Computed values

C9H15N9OZn in Cc by r²SCAN+rVV10 => C44 6.1 GPa, C55 7.9 GPa, C66 7.3 GPa, C15 4.4 GPa, C25 4.6 GPa, C35 5.8 GPa
rubidium lithium plutonium selenide (Rb2Li2PuSe4) in C2/m by r²SCAN+rVV10 => hole mass along the b-axis 0.84 m0, hole effective mass along a 1.6 m0
sodium strontium platinum oxide (NaSr3PtO6) in R-3c by r2SCAN => ⟨μ_spin(Pt)⟩ including induced moments 0.98 μB
intermetallic Sc2RhPtAl4 in Amm2 by r2SCAN => interband imaginary permittivity ε″ at 0.5 eV 49, interband imaginary permittivity ε″ at 0.75 eV 37, interband imaginary permittivity ε″ at 1 eV 25, interband imaginary permittivity ε″ at 1.25 eV 27, interband imaginary permittivity ε″ at 1.5 eV 26, interband imaginary permittivity ε″ at 2 eV 16
intermetallic CaAg2Ga5 in Immm by r2SCAN => partial DOS of Ca 3d states at EF per eV and Ca atom 0.18, partial DOS of Ag 4d states at EF per eV and Ag atom 0.054, partial DOS of Ga 4s states at EF per eV and Ga atom 0.058, partial DOS of Ga 4p states at EF per eV and Ga atom 0.25
ThIrBC in P4/nmm by r2SCAN => average interband contribution to Im(ε) in the 800–2500 nm range 19
Cs3AgS2 in R-3c by r²SCAN+rVV10 shifted to the HSE06 gap => ordinary refractive index at 589 nm 1.94, refractive index n in the crystallographic c direction at λ = 589 nm 2.12
intermetallic V2CoGa in P4/mmm by r2SCAN => interband imaginary permittivity ε″ at 3 eV 16, interband imaginary permittivity ε″ at 5 eV 9.3